First-principles data

| Compound | System | Method | Remark | per-atom atomisation energy of the adsorbed cluster into gas-phase atoms, leaving the clean slab [eV] | Fragmentation energy into adsorbed clusters of 4 and 2 atoms [eV] |
|---|---|---|---|---|---|
| Al_6 cluster on monolayer MoS₂ | lowest form found, unreacted with the surface | HSE06+D3(BJ)//r²SCAN+rVV10 | the same calculation in r2SCAN+rVV10 missed its lab check; a larger cell may hold a lower, longer shape | 2.42 | 2.09 |
| a 6-atom Mo cluster on bare monoclinic HfO2(-111) | lowest form found, unreacted with the surface | HSE06+D3(BJ)//r²SCAN+rVV10 | the same calculation in r2SCAN+rVV10 missed its lab check | 3.56 | 2.93 |